DFT results

HSE06 hybrid DFT gives IrTa8(1 1 0) surface in I4/mmm, No. 139 (6.8 Å film) a calculated band-gap energy of 0.00 eV. DFT-LDA predicts that the (11-20) surface of TiNb3C2P2 in P3m1 (6.5 Å film) has a DOS within ~0.2 eV of E_F of 0.613 states/eV per atom. TASK gives O_N (site 2 of 3) in CrMg3N4 in Pmn21, No. 31 (1 in 16) a net spin magnetization integrated over the cell of 0.996 Bohr magnetons and a maximum local spin moment of 1.079 Bohr magnetons. DFT (PBEsol) predicts that the (110) surface of MnSn4Te5 in I4 (6.9 Å film) (remark: not the ground state) has a maximum local spin moment of 4.244 Bohr magnetons. r2SCAN meta-GGA gives neutral Au_i in AuPd3Ca in Imma, No. 74 (30-atom cell, from the pure elements) (remark: doubtful: the cell, or its vacuum, may be too small for this result) an E_form of 0.59 eV. PET-OMat-S (machine-learned potential) gives Ni4SrP2(1 0 0) surface in Cmmm, No. 65 (9.7 Å film) a surface formation energy of 1.26 J/m^2. DFT (PBEsol) predicts that ZnMgSe2(1 1 0) surface in I-42d, No. 122 (4.1 Å film) has a surface formation energy of 0.39 J/m^2. DSH predicts that In substituting for Al in NaMg2AlS4 in I-42m (1 in 8) has a calculated max. energy gap near E_F of 5.406 eV and a calculated ε(lowest unoccupied) − ε(highest occupied) of 5.406 eV. r2SCAN meta-GGA gives neutral V_Cd in CdO in I4/m, No. 87 (24-atom cell) (remark: doubtful) a maximum local spin moment of 0.771 Bohr magnetons. r2SCAN meta-GGA predicts that Hf_Mg in zincblende MgTe (1 in 16) has a net spin magnetization integrated over the cell of 2 Bohr magnetons and a maximum local spin moment of 1.142 Bohr magnetons. DFT (PBEsol) gives Ga_Ge in Pt3Ge2Si2 in P-1, No. 2 (1 in 10) a substitution energy E_sub of -0.16 eV. DFT (PBEsol) gives CoPdZrSi2 in F222 a B_0 of 187 GPa. HSE03 predicts that the (010) surface of In2GaP2As in Cm (8.2 Å film) has a calculated band-gap energy of 1.73 eV. DFT-LDA gives Ga2AuMgBa(1 0 0) surface in Imm2, No. 44 (11.1 Å film) a work function Φ of 3.63 eV. r2SCAN meta-GGA gives FeNi(0 0 1) surface in I41/amd, No. 141 (12.4 Å film) (remark: doubtful) a DOS within ~0.2 eV of E_F of 0.786 states/eV per atom and a spin polarization near E_F of -48.56 %. vdW-DF-cx gives LuHCl in R-3m, No. 166 a DOS within ~0.2 eV of E_F of 0.144 states/eV per atom.